DFT results

compound & symmetry & case & functional & WF [eV] \\
\hline
TiTa$_{2}$Nb$_{2}$ & C2/m & (100)-oriented surface, t$_{film}$ = 20.0 Å & DFT-LDA & 3.6 \\